Crystal, Case, Method, Remark, 8th highest harmonic wavenumber of the guest species (membrane atoms fixed) [1/cm], Imaginary wavenumber of the unstable mode along the path with the membrane kept stationary [1/cm]
"single H2S molecule on a suspended graphene membrane with one hydrogen-passivated pore (ten atoms of two fused rings removed, 8 edge sites, one H per site)", at the transition state for passing through, r²SCAN+rVV10, a lower path may be missing; within the noise, 97, 76